Calculated properties

| formula | case | theory | QTAIM charge of the V atom with the defect in the +2 charge state [e] | QTAIM charge of the V atom with the defect in the +1 charge state [e] | QTAIM charge of the V atom with the defect in the 0 charge state [e] | QTAIM charge of the V atom with the defect in the -1 charge state [e] | QTAIM charge of the V atom with the defect in the -3 charge state [e] | QTAIM charge of the V atom with the defect in the -4 charge state [e] |
|---|---|---|---|---|---|---|---|---|
| stibnite antimony trisulfide | Sb-site vanadium, on the 4c site with 5 S neighbours at a mean 2.70 Å | r2SCAN+rVV10 | 1.63 | 1.57 | 1.51 | 1.31 | 1.32 | 1.50 |